LaSc2InN (space group #123) by PET-OMat-S (machine-learned potential) -> volume 21.3 Å³ per atom
CuMoF6 (space group #148) by DFT-HSE06 (remark: doubtful) -> net magnetic moment 0.12 μB per atom
LaSc3S4 (space group Pm-3m), +1.5% biaxial strain in the (001) plane by DFT-HSE06 -> density of states within about 0.2 eV of the Fermi level 0.482 states/eV per atom, energy relative to the unstrained cell 6.817 meV/atom, mean in-plane stress, positive in tension 3.497 GPa
MnPtO4 (space group #2) by rVV10 (remark: doubtful) -> mean electron effective mass 1.36 electron masses
MgZn3S4 (space group #38) by DFT-r2SCAN -> volume 20.3 Å³ per atom
LaAgIn2 (space group R3m) by DFT-PBEsol -> lowest optical phonon at the zone centre (negative if imaginary) 82.02 cm⁻¹
Ag2BiGaSe4 (space group #82) by DFT-PBEsol -> calculated band gap 0.95 eV
In4Al2NSbAs4 (space group #6) by PET-MAD-S 1.6 (machine-learned potential) -> volume 24.9 Å³ per atom
LiIrS2 (space group #166) by DFT (LDA) (remark: doubtful: it includes the strain energy of another functional's geometry) -> formation energy -0.81 eV per atom
beta-ditantalum nitride by DFT-r2SCAN -> resistivity at 300 K 29.8 μΩ cm [measured: Ta2N (hexagonal, P63/mmc): resistivity 263 μΩ cm]
Pb2CdSn2S5 (space group R-3m), +0.75% biaxial strain in the (0001) plane by r²SCAN+rVV10 -> calculated band gap 0.39 eV
SrSiTeO6 (space group #188), constrained to the BaSiTeO6 lattice by r²SCAN+D3(BJ)-ATM -> lowest optical phonon at the zone centre (negative if imaginary) 48.66 cm⁻¹, mean electronic relative permittivity 3.069, long-wavelength refractive index (mean over directions) 1.752, birefringence (extraordinary less ordinary index) -0.127
sodium azide (space group #140) by DFT (LDA) -> mean electronic relative permittivity 2.880, long-wavelength refractive index (mean over directions) 1.697, birefringence (extraordinary less ordinary index) -0.316, lowest optical phonon at the zone centre (negative if imaginary) 143.4 cm⁻¹ [measured: NaN3 (R-3m): electronic permittivity 2.2, refractive index 1.38 (in the basal plane), size of the birefringence 0.36 (at 589 nm)]
MgY2Rh2 (space group #71) by N12-SX -> calculated band gap 0.00 eV
Ca4Pd (space group #221) by DFT-r2SCAN -> volume 36.8 Å³ per atom
La2Zn3NiAl2 (space group P3m1) by DFT (LDA) (remark: doubtful: it includes the strain energy of another functional's geometry) -> formation energy -0.36 eV per atom
AlAsS4 (space group I-4) by PBE0 -> calculated smallest direct gap 3.811 eV
ZnCd2HgS3Se (space group Pm) by DFT-PBEsol -> formation energy -0.53 eV per atom
Cd3MgS2Te2 (space group #160) by DFT-HSE06 -> calculated smallest direct gap 0.972 eV
ZrTiCu (space group #129) by DFT-PBEsol -> bulk modulus 125 GPa
TiPtS2Se2 (space group #164) by LDA (VWN) -> density of states within about 0.2 eV of the Fermi level 0.349 states/eV per atom
WRu2Ni (space group #123) by DFT-HSE06 -> calculated band gap 0.00 eV
Rh2CuSi (space group P4/mmm) by DFT-PBEsol -> elastic Debye temperature 430.8 K
Al2CTe (space group #122) by DFT-PBEsol -> formation energy -0.15 eV per atom